Calculated properties

DFT (r2SCAN) gives HfPd9Bi2 (P4/mmm) a plasma frequency of 3.25 eV, a rms Fermi velocity of 3.21 ×10⁵ m/s, a resistivity times mean free path of 16.8 ×10⁻¹⁶ Ω m², a lowest plasma frequency of 2.35 eV, a highest plasma frequency of 3.61 eV and a resistivity times mean free path along best axis of 13.6 ×10⁻¹⁶ Ω m².
DFT (r2SCAN) predicts that Ti₂Ni₉Rh (P4/mmm) has a plasma frequency of 2.79 eV, a rms Fermi velocity of 2.17 ×10⁵ m/s, a resistivity times mean free path of 18.2 ×10⁻¹⁶ Ω m², a lowest plasma frequency of 0.98 eV, a highest plasma frequency of 3.35 eV and a resistivity times mean free path along best axis of 12.9 ×10⁻¹⁶ Ω m².
r²SCAN+rVV10 gives TaTeS (P2₁/m) a plasma frequency of 2.88 eV, a rms Fermi velocity of 4.28 ×10⁵ m/s, a resistivity times mean free path of 27.3 ×10⁻¹⁶ Ω m², a lowest plasma frequency of 1.58 eV, a highest plasma frequency of 4.26 eV and a resistivity times mean free path along best axis of 12.9 ×10⁻¹⁶ Ω m².
DFT (r2SCAN) gives YAlB₄ (Cmmm) a plasma frequency of 4.26 eV, a rms Fermi velocity of 7.93 ×10⁵ m/s, a resistivity times mean free path of 22.8 ×10⁻¹⁶ Ω m², a lowest plasma frequency of 3.05 eV, a highest plasma frequency of 5.77 eV and a resistivity times mean free path along best axis of 13.1 ×10⁻¹⁶ Ω m².
r²SCAN+rVV10 gives BaAg8Se6 (R-3) a plasma frequency of 2.03 eV, a rms Fermi velocity of 2.26 ×10⁵ m/s, a resistivity times mean free path of 29.9 ×10⁻¹⁶ Ω m², a lowest plasma frequency of 0.89 eV, a highest plasma frequency of 2.41 eV and a resistivity times mean free path along best axis of 21.8 ×10⁻¹⁶ Ω m².
DFT (r2SCAN) predicts that Mg₄Pd₂In₃ (C2/m) has a plasma frequency of 5.17 eV, a rms Fermi velocity of 8.96 ×10⁵ m/s, a resistivity times mean free path of 17.6 ×10⁻¹⁶ Ω m², a lowest plasma frequency of 4.30 eV, a highest plasma frequency of 5.77 eV and a resistivity times mean free path along best axis of 14.6 ×10⁻¹⁶ Ω m².
DFT (r2SCAN) predicts that Mo₁₂AlGe₃ (Pmmm) has a plasma frequency of 5.14 eV, a rms Fermi velocity of 5.70 ×10⁵ m/s, a resistivity times mean free path of 10.9 ×10⁻¹⁶ Ω m², a lowest plasma frequency of 4.93 eV, a highest plasma frequency of 5.25 eV and a resistivity times mean free path along best axis of 10.3 ×10⁻¹⁶ Ω m².
DFT (r2SCAN) predicts that Pd₉AuSn₂ (P4/mmm) has a plasma frequency of 3.77 eV, a rms Fermi velocity of 3.38 ×10⁵ m/s, a resistivity times mean free path of 13.3 ×10⁻¹⁶ Ω m², a lowest plasma frequency of 3.76 eV, a highest plasma frequency of 3.78 eV and a resistivity times mean free path along best axis of 12.3 ×10⁻¹⁶ Ω m².
DFT (r2SCAN) predicts that Y₂ZrCo₂ (P4/mbm) has a plasma frequency of 2.20 eV, a rms Fermi velocity of 1.97 ×10⁵ m/s, a resistivity times mean free path of 22.1 ×10⁻¹⁶ Ω m², a lowest plasma frequency of 2.03 eV, a highest plasma frequency of 2.51 eV and a resistivity times mean free path along best axis of 17.7 ×10⁻¹⁶ Ω m².
r²SCAN+rVV10 predicts that Ac4RhPtBr2 (P2/m) has a plasma frequency of 2.69 eV, a rms Fermi velocity of 4.30 ×10⁵ m/s, a resistivity times mean free path of 30.9 ×10⁻¹⁶ Ω m², a lowest plasma frequency of 0.96 eV, a highest plasma frequency of 3.29 eV and a resistivity times mean free path along best axis of 20.8 ×10⁻¹⁶ Ω m².
DFT (r2SCAN) gives Ti5TaRh2 (I4/mmm) a plasma frequency of 3.52 eV, a rms Fermi velocity of 3.06 ×10⁵ m/s, a resistivity times mean free path of 13.9 ×10⁻¹⁶ Ω m², a lowest plasma frequency of 3.21 eV, a highest plasma frequency of 4.05 eV and a resistivity times mean free path along best axis of 10.1 ×10⁻¹⁶ Ω m².
DFT (r2SCAN) gives Au₃Zn₂Ga₂ (C2/m) a plasma frequency of 7.29 eV, a rms Fermi velocity of 11.1 ×10⁵ m/s, a resistivity times mean free path of 10.7 ×10⁻¹⁶ Ω m², a lowest plasma frequency of 6.60 eV, a highest plasma frequency of 7.94 eV and a resistivity times mean free path along best axis of 9.32 ×10⁻¹⁶ Ω m².
DFT (r2SCAN) gives Zr₃Pd₄ (R3̄) a plasma frequency of 2.65 eV, a rms Fermi velocity of 2.99 ×10⁵ m/s, a resistivity times mean free path of 22.0 ×10⁻¹⁶ Ω m², a lowest plasma frequency of 2.33 eV, a highest plasma frequency of 3.20 eV and a resistivity times mean free path along best axis of 15.6 ×10⁻¹⁶ Ω m².
DFT (r2SCAN) gives ScPt5 (P-62m) a plasma frequency of 4.72 eV, a rms Fermi velocity of 3.76 ×10⁵ m/s, a resistivity times mean free path of 10.2 ×10⁻¹⁶ Ω m², a lowest plasma frequency of 4.70 eV, a highest plasma frequency of 4.75 eV and a resistivity times mean free path along best axis of 9.12 ×10⁻¹⁶ Ω m².
DFT (r2SCAN) predicts that Sc₅Zr₄Ag (P4/mmm) has a plasma frequency of 2.91 eV, a rms Fermi velocity of 2.65 ×10⁵ m/s, a resistivity times mean free path of 17.0 ×10⁻¹⁶ Ω m², a lowest plasma frequency of 2.14 eV, a highest plasma frequency of 3.23 eV and a resistivity times mean free path along best axis of 14.1 ×10⁻¹⁶ Ω m².
DFT (r2SCAN) gives anti-ThCr2Si2-type Ce₂BiO₂ a plasma frequency of 3.30 eV, a rms Fermi velocity of 2.98 ×10⁵ m/s, a resistivity times mean free path of 21.9 ×10⁻¹⁶ Ω m², a lowest plasma frequency of 0.92 eV, a highest plasma frequency of 3.98 eV and a resistivity times mean free path along best axis of 16.2 ×10⁻¹⁶ Ω m².
DFT (r2SCAN) gives Cu14AuZn (Amm2) a plasma frequency of 6.87 eV, a rms Fermi velocity of 8.79 ×10⁵ m/s, a resistivity times mean free path of 9.72 ×10⁻¹⁶ Ω m², a lowest plasma frequency of 6.41 eV, a highest plasma frequency of 7.32 eV and a resistivity times mean free path along best axis of 8.79 ×10⁻¹⁶ Ω m².
DFT (r2SCAN) gives Cu7Ag (C2/m) a plasma frequency of 8.52 eV, a rms Fermi velocity of 10.9 ×10⁵ m/s, a resistivity times mean free path of 7.56 ×10⁻¹⁶ Ω m², a lowest plasma frequency of 8.48 eV, a highest plasma frequency of 8.54 eV and a resistivity times mean free path along best axis of 7.35 ×10⁻¹⁶ Ω m².
DFT (r2SCAN) predicts that Sc₂CoAgSn₂ (P3m1) has a plasma frequency of 2.10 eV, a rms Fermi velocity of 2.57 ×10⁵ m/s, a resistivity times mean free path of 31.0 ×10⁻¹⁶ Ω m², a lowest plasma frequency of 1.59 eV, a highest plasma frequency of 2.32 eV and a resistivity times mean free path along best axis of 25.9 ×10⁻¹⁶ Ω m².
DFT (r2SCAN) predicts that K₅CdF₈ (I4̄) has a plasma frequency of 0.43 eV, a rms Fermi velocity of 0.33 ×10⁵ m/s, a resistivity times mean free path of 92.8 ×10⁻¹⁶ Ω m², a lowest plasma frequency of 0.18 eV, a highest plasma frequency of 0.51 eV and a resistivity times mean free path along best axis of 66.9 ×10⁻¹⁶ Ω m².
DFT (r2SCAN) gives ordered MnCo₂Ga₀.₇₅Al₀.₂₅ (R3̄m) a plasma frequency of 3.26 eV, a rms Fermi velocity of 3.64 ×10⁵ m/s, a resistivity times mean free path of 17.7 ×10⁻¹⁶ Ω m², a lowest plasma frequency of 0.76 eV, a highest plasma frequency of 3.96 eV and a resistivity times mean free path along best axis of 12.1 ×10⁻¹⁶ Ω m².
DFT (r2SCAN) gives Ba₂SrGe₂ (C2/c) a plasma frequency of 0.36 eV, a rms Fermi velocity of 1.73 ×10⁵ m/s, a resistivity times mean free path of 680 ×10⁻¹⁶ Ω m², a lowest plasma frequency of 0.29 eV, a highest plasma frequency of 0.45 eV and a resistivity times mean free path along best axis of 481 ×10⁻¹⁶ Ω m².
DFT (r2SCAN) gives Ti₃Co₂In₃ (P6̄2m) a plasma frequency of 2.69 eV, a rms Fermi velocity of 2.92 ×10⁵ m/s, a resistivity times mean free path of 21.9 ×10⁻¹⁶ Ω m², a lowest plasma frequency of 1.97 eV, a highest plasma frequency of 3.73 eV and a resistivity times mean free path along best axis of 12.2 ×10⁻¹⁶ Ω m².
DFT (r2SCAN) predicts that Zr₅Ru₆Zn (Immm) has a plasma frequency of 4.23 eV, a rms Fermi velocity of 5.62 ×10⁵ m/s, a resistivity times mean free path of 16.5 ×10⁻¹⁶ Ω m², a lowest plasma frequency of 3.89 eV, a highest plasma frequency of 4.71 eV and a resistivity times mean free path along best axis of 13.8 ×10⁻¹⁶ Ω m².